First-principles data

Formula  Functional  Energy from the start [eV]
HfO2: the (−111) surface of monoclinic HfO2 with 5 F and 1 H added, and 2 O removed, structure 8475af  r²SCAN  -1.55
BN: monolayer hexagonal BN with 2 B and 2 O added, and 1 N removed, structure a323c5  Ours   (PBEsol)  -3.08